Calculated properties

Q: What does PBE+D3(BJ) give for SnSSe in No. 11 (+1.6% biaxial strain in the (100) plane)?
A: The strain energy per atom is 4.536 meV atom⁻¹ and the average in-plane stress (tensile positive) is 1.866 GPa.

Task: estimate the PBE result for NaLiCl2 in P4/mmm (-4.5% biaxial strain in the (001) plane, other dimensions held).
Answer: strain energy per atom 21.34 meV atom⁻¹ and average in-plane stress (tensile positive) -4.116 GPa

Q: What does MACE-MPA-0 (machine-learned potential) give for NaYBi in No. 139 (-3% biaxial strain in the (001) plane)?
A: The strain energy per atom is 17.14 meV atom⁻¹ and the average in-plane stress (tensile positive) is -3.385 GPa.

Task: estimate the PET-MAD-S 1.6 (machine-learned potential) result for Zr5Al2C3 in R-3m (-1% biaxial strain in the (0001) plane).
Answer: strain energy per atom 3.310 meV atom⁻¹ and average in-plane stress (tensile positive) -3.254 GPa

Task: estimate the PET-MAD-S 1.6+D3(BJ) (machine-learned potential) result for Sb$_{2}$Se$_{2}$Te in No. 160 (+1.5% biaxial strain in the (0001) plane).
Answer: strain energy per atom 2.857 meV atom⁻¹ and average in-plane stress (tensile positive) 1.050 GPa

Task: estimate the PET-MAD-S 1.6 (machine-learned potential) result for ordered NiSi$_{0.25}$Ge$_{0.75}$ in No. 6 (+2% biaxial strain in the (001) plane).
Answer: strain energy per atom 6.139 meV atom⁻¹ and average in-plane stress (tensile positive) 3.652 GPa

Task: estimate the PET-MAD-S 1.6 (machine-learned potential) result for Ba$_{2}$Sb in No. 139 (+3.6% shear strain between [110] and [001]).
Answer: strain energy per atom 2.577 meV atom⁻¹ and tangential stress 0.548 GPa

Task: estimate the PET-OMat-S (machine-learned potential) result for Co7Pd3 in P3m1 (+0.5% uniaxial strain along [1-100]).
Answer: strain energy per atom 0.216 meV atom⁻¹ and tension-positive uniaxial stress 1.127 GPa

Q: What does PBE give for BaPbTi$_{2}$O$_{6}$ in No. 25 (+3% biaxial strain in the (100) plane, other dimensions held)?
A: The strain energy per atom is 11.26 meV atom⁻¹ and the average in-plane stress (tensile positive) is 3.868 GPa.

Task: estimate the SevenNet-l3i5 (machine-learned potential) result for ordered GaP$_{0.5}$As$_{0.5}$ in No. 6 (+1.2% biaxial strain in the (010) plane).
Answer: strain energy per atom 2.560 meV atom⁻¹ and average in-plane stress (tensile positive) 1.533 GPa

Task: estimate the PET-OMat-S (machine-learned potential) result for In$_{3}$Ga$_{2}$Al$_{2}$P$_{7}$ in No. 160 (-1.2% biaxial strain in the (10-10) plane).
Answer: strain energy per atom 2.969 meV atom⁻¹ and average in-plane stress (tensile positive) -1.714 GPa

Q: What does MACE-MPA-0 (machine-learned potential) give for Ni$_{4}$Pt$_{2}$Si$_{3}$ in No. 38 (+1% uniaxial strain along [010])?
A: The strain energy per atom is 0.467 meV atom⁻¹ and the tension-positive uniaxial stress is 1.180 GPa.

Task: estimate the GFN1-xTB (tight binding) result for In4Ga3AlN8 in P3m1 (-1% biaxial strain in the (11-20) plane).
Answer: strain energy per atom 1.481 meV atom⁻¹ and average in-plane stress (tensile positive) -1.595 GPa

Task: estimate the GFN1-xTB (tight binding) result for ordered Si$_{0.5}$Ge$_{0.5}$ in No. 156 (+3.6% biaxial strain in the (0001) plane, other dimensions held).
Answer: strain energy per atom 30.02 meV atom⁻¹ and average in-plane stress (tensile positive) 5.065 GPa

Q: What does PET-OMat-S (machine-learned potential) give for AgAsO$_{2}$ in No. 5 (+0.5% uniaxial strain along [001])?
A: The strain energy per atom is 0.055 meV atom⁻¹ and the tension-positive uniaxial stress is 0.209 GPa.

Q: What does PBE give for Ru$_{3}$Co$_{2}$Ga$_{5}$ in No. 166 (-1.5% biaxial strain in the (0001) plane)?
A: The strain energy per atom is 6.758 meV atom⁻¹ and the average in-plane stress (tensile positive) is -5.147 GPa.